Simulation summary

With G0W0@ωB97X-D3(BJ)//ωB97X-D3(BJ), we obtain for gaseous As(OEt)3 (name: triethoxyarsine) (remark: not checked against measurements) an ionization energy of occupied level 16, counted from the highest, degenerate levels grouped of 20.3 eV, an ionization energy of occupied level 17, counted from the highest, degenerate levels grouped of 20.9 eV, an ionization energy of occupied level 18, counted from the highest, degenerate levels grouped of 24.1 eV, an ionization energy of occupied level 19, counted from the highest, degenerate levels grouped of 30.4 eV and an ionization energy of occupied level 20, counted from the highest, degenerate levels grouped of 31.5 eV.